{"compound": "Ba-In-Bi compound BaInBi4", "space_group": "F-43m, No. 216", "method": "r2SCAN+rVV10", "real part of the dielectric constant at a wavelength of 633 nm": -7.3, "imaginary part of the dielectric function at 633 nm": 17}
{"compound": "CaY2ZrN4 (calcium yttrium zirconium nitride)", "space_group": "P2/m, No. 10", "method": "r²SCAN", "real part of the dielectric constant at a wavelength of 633 nm": 7.6, "imaginary part of the dielectric function at 633 nm": 5.8}
{"compound": "Mg-Ag-Au compound MgAg2Au", "space_group": "P4/mmm, No. 123", "method": "r²SCAN", "real part of the dielectric constant at a wavelength of 633 nm": -21, "imaginary part of the dielectric function at 633 nm": 9.1}
{"compound": "Mg-Ga-Sn compound Mg2Ga6Sn", "space_group": "Imm2, No. 44", "method": "r²SCAN", "real part of the dielectric constant at a wavelength of 633 nm": -21, "imaginary part of the dielectric function at 633 nm": 35}
{"compound": "MgIrSi (magnesium iridium silicide)", "space_group": "Pnma, No. 62", "method": "r²SCAN", "real part of the dielectric constant at a wavelength of 633 nm": 4.5, "imaginary part of the dielectric function at 633 nm": 20}
{"compound": "Pd-Cu-Zn compound Pd2Cu2Zn7", "space_group": "Imm2, No. 44", "method": "r²SCAN", "real part of the dielectric constant at a wavelength of 633 nm": -12, "imaginary part of the dielectric function at 633 nm": 12}
{"compound": "Sr", "space_group": "R-3m", "method": "r²SCAN", "real part of the dielectric constant at a wavelength of 633 nm": -7.2, "imaginary part of the dielectric function at 633 nm": 9.0}
{"compound": "Pd2CuAu", "space_group": "R3m", "method": "r²SCAN", "real part of the dielectric constant at a wavelength of 633 nm": -11, "imaginary part of the dielectric function at 633 nm": 19}
{"compound": "Sc2Pt2Al3Ge (scandium platinum aluminum germanide)", "space_group": "Cm, No. 8", "method": "r²SCAN", "real part of the dielectric constant at a wavelength of 633 nm": 1.0, "imaginary part of the dielectric function at 633 nm": 22}
{"compound": "NiAs-type CrTe", "method": "r²SCAN", "real part of the dielectric constant at a wavelength of 633 nm": 1.1, "imaginary part of the dielectric function at 633 nm": 4.1}
{"compound": "Sr-Au-Zn compound Sr2AuZn", "space_group": "P2_1/m, No. 11", "method": "r²SCAN", "real part of the dielectric constant at a wavelength of 633 nm": -8.7, "imaginary part of the dielectric function at 633 nm": 6.8}
{"compound": "La-Ir-Ga compound La5IrGa2", "space_group": "Pbam, No. 55", "method": "r²SCAN", "real part of the dielectric constant at a wavelength of 633 nm": -4.0, "imaginary part of the dielectric function at 633 nm": 20}
{"compound": "TaNi2Te2Se", "space_group": "P21/m", "method": "r2SCAN+rVV10", "real part of the dielectric constant at a wavelength of 633 nm": 9.1, "imaginary part of the dielectric function at 633 nm": 12}
{"compound": "Sr-Mg-Ir-Ga compound Sr2MgIr2Ga", "space_group": "Ibam, No. 72", "method": "r²SCAN", "real part of the dielectric constant at a wavelength of 633 nm": 0.11, "imaginary part of the dielectric function at 633 nm": 22}
{"compound": "CaPt5As (calcium platinum arsenide)", "space_group": "R-3, No. 148", "method": "r²SCAN", "real part of the dielectric constant at a wavelength of 633 nm": -1.7, "imaginary part of the dielectric function at 633 nm": 25}
{"compound": "Sc3IrO (scandium iridium oxide)", "space_group": "Pm-3m, No. 221", "method": "r²SCAN", "real part of the dielectric constant at a wavelength of 633 nm": 0.47, "imaginary part of the dielectric function at 633 nm": 13}
{"compound": "Pd5B2", "space_group": "C2/c", "method": "r²SCAN", "real part of the dielectric constant at a wavelength of 633 nm": -5.5, "imaginary part of the dielectric function at 633 nm": 20}
{"compound": "Zr3RhAl3", "space_group": "Cmcm", "method": "r²SCAN", "real part of the dielectric constant at a wavelength of 633 nm": -0.05, "imaginary part of the dielectric function at 633 nm": 18}
{"compound": "Ba2PdAgSb2 (barium palladium silver antimonide)", "space_group": "P-6m2, No. 187", "method": "r2SCAN+rVV10", "real part of the dielectric constant at a wavelength of 633 nm": 6.6, "imaginary part of the dielectric function at 633 nm": 9.3}
{"compound": "Nb5Mo4Ru", "space_group": "P4/mmm", "method": "r²SCAN", "real part of the dielectric constant at a wavelength of 633 nm": -6.8, "imaginary part of the dielectric function at 633 nm": 27}
{"compound": "LaIrP (lanthanum iridium phosphide)", "space_group": "P2_13, No. 198", "method": "r²SCAN", "real part of the dielectric constant at a wavelength of 633 nm": 8.0, "imaginary part of the dielectric function at 633 nm": 24}
{"compound": "YIrIn4Ga", "space_group": "P4/mmm", "method": "r²SCAN", "real part of the dielectric constant at a wavelength of 633 nm": -1.2, "imaginary part of the dielectric function at 633 nm": 25}
{"compound": "W-Mn-Pd compound WMnPd6", "space_group": "P4/mmm, No. 123", "method": "r²SCAN", "real part of the dielectric constant at a wavelength of 633 nm": 0.85, "imaginary part of the dielectric function at 633 nm": 40}
{"compound": "BiSn2Te3 (bismuth tin telluride)", "space_group": "Immm, No. 71", "method": "r2SCAN+rVV10", "real part of the dielectric constant at a wavelength of 633 nm": -24, "imaginary part of the dielectric function at 633 nm": 30}
{"compound": "Y-Cu-Ga compound Y2CuGa3", "space_group": "Fmmm, No. 69", "method": "r²SCAN", "real part of the dielectric constant at a wavelength of 633 nm": -4.2, "imaginary part of the dielectric function at 633 nm": 13}
{"compound": "Heusler Ni2TiGa", "method": "r²SCAN", "real part of the dielectric constant at a wavelength of 633 nm": 16, "imaginary part of the dielectric function at 633 nm": 19}
{"compound": "Sc2AlB2 (scandium aluminum boride)", "space_group": "Cmmm, No. 65", "method": "r²SCAN", "real part of the dielectric constant at a wavelength of 633 nm": 5.6, "imaginary part of the dielectric function at 633 nm": 15}
{"compound": "Ba-Cu-Ag compound Ba2CuAg", "space_group": "Pmc2_1, No. 26", "method": "r²SCAN", "real part of the dielectric constant at a wavelength of 633 nm": -6.9, "imaginary part of the dielectric function at 633 nm": 11}
{"compound": "Sc-Mg-Zn compound ScMgZn3", "space_group": "Cmcm, No. 63", "method": "r²SCAN", "real part of the dielectric constant at a wavelength of 633 nm": -11, "imaginary part of the dielectric function at 633 nm": 18}
{"compound": "UAuGe (uranium gold germanide)", "space_group": "P6_3/mmc, No. 194", "method": "r²SCAN", "real part of the dielectric constant at a wavelength of 633 nm": 5.9, "imaginary part of the dielectric function at 633 nm": 23}
{"compound": "Y2Pt3AgSi4", "space_group": "P-4m2", "method": "r²SCAN", "real part of the dielectric constant at a wavelength of 633 nm": -2.9, "imaginary part of the dielectric function at 633 nm": 11}
{"compound": "Y2Ru2Zn2C", "space_group": "C2/m", "method": "r²SCAN", "real part of the dielectric constant at a wavelength of 633 nm": 3.8, "imaginary part of the dielectric function at 633 nm": 20}